We ran DLPNO-CCSD(T)/CBS//B3LYP-D4 plus ωB97M-V/SMD solvation on the aqueous reaction Si(OH)2(NH2)2 + H2O2 → NH3 + Si(OH)2(NH2)(OOH) (undissociated molecules at 1 mol/L in pure water, no explicit solvent) (remark: checked against only a few measurements) and found that its G(products) − G(reactants) at 25 °C is -27.7 kJ mol⁻¹.